r²SCAN predicts that an O atom (neighbours Ga at 1.86 Å (which has 3 O), Zn at 1.95 Å (4 O), Zn at 2.09 Å (5 O), In at 2.27 Å (6 O); 3.51 Å from the defect) at an O vacancy holding one H (charge 0; as H on metal; the missing O was bonded to 1 In, 1 Ga and 1 Zn; nearest metals Ga at 2.0 Å, In at 2.0 Å, Zn at 2.1 Å, Zn at 2.8 Å and Ga at 3.0 Å) in amorphous InGaZnO4 (cooled at 3 K/ps) (remark: not checked against measurements; a learned potential made the glass; it may ionize in a larger cell; this form is never the stable one in HSE06) has an isotropic ¹⁷O hyperfine constant a$_{iso}$ of -44.8 MHz, a principal ¹⁷O HFCC (smallest in magnitude) of -37.4 MHz, a ¹⁷O hyperfine principal value (intermediate in magnitude) of -37.6 MHz and a ¹⁷O hyperfine principal value (largest in magnitude) of -59.6 MHz.